First-principles data

When monoclinic TiF2 [Pc] is calculated with r2SCAN+U+rVV10, the m*_e (∥ layers) is 1.5 mₑ, the n-type DOS effective mass is 5.1 mₑ, the conduction band effective density of states N_c at 300 K is 2.9e+20 cm⁻³, the separation between the lowest conduction band and the next one of the same spin is 0.69 eV, the m_h is 3.6 mₑ and the intralayer hole effective mass is 2.4 mₑ.